First-principles data

When MnOsF$_{6}$ (#148) is calculated with r²SCAN+U, the ρ$_{calc}$ is 5.52 g/cm³.
When Ta$_{2}$Ni$_{6}$B$_{7}$ (#147) is calculated with DFT-PBE, the ρ$_{calc}$ is 9.40 g/cm³, the cohesive energy is 6.29 eV per atom and the Fermi-level density of states is 0.51 per eV per atom.
We ran DFT-r2SCAN on ScTa$_{2}$C$_{2}$ (#166) and found that its ρ$_{calc}$ is 10.70 g/cm³, its signed distance to the hull of all other phases (positive above) is 2 meV per atom, its cohesive energy is 7.78 eV per atom and its Fermi-level density of states is 0.33 per eV per atom.
When Cs6TlTe2 (R-3m) is calculated with DFT-PBE, the ρ$_{calc}$ is 3.74 g/cm³, the signed distance to the hull of all other phases (positive above) is 36 meV per atom, the cohesive energy is 1.92 eV per atom and the Fermi-level density of states is 0.30 per eV per atom.
We ran DFT-r2SCAN on KLiMnO$_{2}$ (#12) and found that its ρ$_{calc}$ is 3.34 g/cm³, its signed distance to the hull of all other phases (positive above) is 3 meV per atom and its cohesive energy is 4.08 eV per atom.
When P$_{4}$O$_{8}$ (#15) is calculated with PBE+D3, the ρ$_{calc}$ is 2.49 g/cm³. In experiments on P2O4 (phase not stated), the density is 2.54 g/cm³ (molecular formula P4O8).
When Si$_{3}$N$_{4}$ (#10) is calculated with DFT-r2SCAN, the ρ$_{calc}$ is 2.98 g/cm³, the signed distance to the hull of all other phases (positive above) is 56 meV per atom and the cohesive energy is 5.96 eV per atom. Measurements on Si3N4 (amorphous) find a density of 3.1 g/cm³ (298 K). Measurements on Si3N4 (α, P31c) find a cohesive energy of 3993.2 kJ/mol, or 5.9124 eV per atom.
We ran DFT-r2SCAN on CsLiSe (#198) and found that its ρ$_{calc}$ is 3.99 g/cm³, its signed distance to the hull of all other phases (positive above) is 36 meV per atom and its cohesive energy is 2.94 eV per atom.
When VZn2 (P6/mmm) is calculated with DFT-PBE, the ρ$_{calc}$ is 6.93 g/cm³, the signed distance to the hull of all other phases (positive above) is 86 meV per atom, the cohesive energy is 2.50 eV per atom and the Fermi-level density of states is 0.72 per eV per atom.
We ran DFT-PBE on NiPdS$_{2}$ (#84) and found that its ρ$_{calc}$ is 5.87 g/cm³, its cohesive energy is 4.01 eV per atom and its Fermi-level density of states is 0.05 per eV per atom.
When Li$_{3}$CuCr$_{8}$Se$_{16}$ (#115) is calculated with DFT-r2SCAN, the ρ$_{calc}$ is 5.09 g/cm³, the signed distance to the hull of all other phases (positive above) is 24 meV per atom, the cohesive energy is 3.60 eV per atom and the Fermi-level density of states is 0.34 per eV per atom.
We ran DFT-PBE on MgZrCu$_{2}$ (#225) and found that its ρ$_{calc}$ is 6.17 g/cm³, its signed distance to the hull of all other phases (positive above) is -34 meV per atom, its cohesive energy is 3.88 eV per atom and its Fermi-level density of states is 0.43 per eV per atom.
When Ta$_{3}$Co$_{2}$Si$_{2}$P (#63) is calculated with DFT-r2SCAN, the ρ$_{calc}$ is 11.62 g/cm³, the signed distance to the hull of all other phases (positive above) is 84 meV per atom, the cohesive energy is 6.44 eV per atom and the Fermi-level density of states is 0.29 per eV per atom.
When CsAsF6 (R-3) is calculated with DFT-r2SCAN, the ρ$_{calc}$ is 3.94 g/cm³, the signed distance to the hull of all other phases (positive above) is -290 meV per atom and the cohesive energy is 3.77 eV per atom.
We ran DFT-r2SCAN on ZrZn2Al2 (Cmmm) and found that its ρ$_{calc}$ is 5.65 g/cm³, its signed distance to the hull of all other phases (positive above) is 30 meV per atom, its cohesive energy is 3.55 eV per atom and its Fermi-level density of states is 0.31 per eV per atom.
When BaAuRuO$_{5}$ (#63) is calculated with DFT-r2SCAN, the ρ$_{calc}$ is 7.52 g/cm³, the signed distance to the hull of all other phases (positive above) is -11 meV per atom and the cohesive energy is 4.73 eV per atom.
When BaCu2GeS4 (I222) is calculated with r²SCAN+rVV10, the ρ$_{calc}$ is 4.32 g/cm³, the signed distance to the hull of all other phases (positive above) is 46 meV per atom and the cohesive energy is 4.29 eV per atom. In the lab, BaCu2GeS4 (trigonal) shows a density of 4.432 g/cm³ (single crystal, calculated from X-ray cell).
We ran r²SCAN+rVV10 on Ni2VO4 (P2/m) and found that its ρ$_{calc}$ is 5.73 g/cm³, its signed distance to the hull of all other phases (positive above) is 167 meV per atom and its cohesive energy is 5.43 eV per atom.
We ran DFT-r2SCAN on NbUN2 (R-3m, rhombohedral) and found that its ρ$_{calc}$ is 11.95 g/cm³, its signed distance to the hull of all other phases (positive above) is 80 meV per atom, its cohesive energy is 6.80 eV per atom and its Fermi-level density of states is 0.46 per eV per atom.
We ran DFT-r2SCAN on LaLu$_{3}$S$_{6}$ (#11) and found that its ρ$_{calc}$ is 6.20 g/cm³, its signed distance to the hull of all other phases (positive above) is -2 meV per atom and its cohesive energy is 5.85 eV per atom.
We ran DFT-r2SCAN on GdZrTeI$_{5}$ (#1) and found that its ρ$_{calc}$ is 4.88 g/cm³, its signed distance to the hull of all other phases (positive above) is 55 meV per atom and its cohesive energy is 3.58 eV per atom.
When Ba$_{2}$PmBiO$_{6}$ (#12) is calculated with DFT-r2SCAN, the ρ$_{calc}$ is 7.28 g/cm³ and the signed distance to the hull of all other phases (positive above) is -94 meV per atom.
We ran r²SCAN+D4 on SiI$_{2}$F$_{2}$ (#11) and found that its ρ$_{calc}$ is 3.14 g/cm³ and its signed distance to the hull of all other phases (positive above) is 58 meV per atom.
We ran DFT-r2SCAN on GdMg3 (Fm-3m) and found that its ρ$_{calc}$ is 3.87 g/cm³, its cohesive energy is 2.39 eV per atom and its Fermi-level density of states is 0.36 per eV per atom.
When CaB$_{2}$O$_{4}$ (#41) is calculated with DFT-r2SCAN, the ρ$_{calc}$ is 2.72 g/cm³, the signed distance to the hull of all other phases (positive above) is 27 meV per atom and the cohesive energy is 6.60 eV per atom. In experiments on CaB2O4 (calciborite, Pccn), the density is 2.88 g/cm³ (directly measured, natural mineral).
We ran r²SCAN+U on Li$_{3}$Mn$_{4}$O$_{8}$ (#166) and found that its ρ$_{calc}$ is 4.28 g/cm³ and its signed distance to the hull of all other phases (positive above) is 92 meV per atom.
When HgCdTe2 (R32) is calculated with r²SCAN+rVV10, the ρ$_{calc}$ is 5.42 g/cm³, the signed distance to the hull of all other phases (positive above) is 154 meV per atom and the cohesive energy is 1.95 eV per atom.
When LiFe(O$_{2}$)$_{2}$ (#86) is calculated with r²SCAN+U, the ρ$_{calc}$ is 2.60 g/cm³ and the signed distance to the hull of all other phases (positive above) is 427 meV per atom.
We ran DFT-PBE on K$_{3}$P (#194) and found that its ρ$_{calc}$ is 1.70 g/cm³ and its cohesive energy is 1.75 eV per atom.
We ran r²SCAN+U on Co$_{2}$O(PO$_{4}$) (#2) and found that its ρ$_{calc}$ is 4.60 g/cm³ and its signed distance to the hull of all other phases (positive above) is 34 meV per atom.
When Sr$_{2}$AuH$_{3}$ (#164) is calculated with DFT-r2SCAN, the ρ$_{calc}$ is 5.73 g/cm³, the signed distance to the hull of all other phases (positive above) is 110 meV per atom and the cohesive energy is 2.92 eV per atom.
We ran r²SCAN+rVV10 on KZnSb$_{2}$ (#129) and found that its ρ$_{calc}$ is 4.82 g/cm³, its cohesive energy is 2.37 eV per atom and its Fermi-level density of states is 0.266 per eV per atom.